Computed values

Sc(C₂H₃O₃N₂)(OH)F (space group P2₁, #4) (start: r²SCAN) was studied in GW (G₀W₀@r²SCAN), where its theoretical E_gap equals 8.10 eV. stannite Cu2ZnSiTe4 (space group I-42m) (temperature: 600, bands: hse06, carriers: holes, doping: 19) was studied in phonons at Γ and the response to a field (r²SCAN+rVV10), where its static permittivity entered in the AMSET transport calculation equals 12.6 and its effective polar optical phonon energy equals 25 meV. CuTaO₃ (space group C2/m, #12) was studied in r²SCAN+U, where its volumetric mass density equals 7.06 g/cm^3. Within PBEsol, ScTiRu₂ (space group P4/mmm, #123) is found to have a shear elastic modulus of 87 GPa and a Young's modulus E of 226 GPa.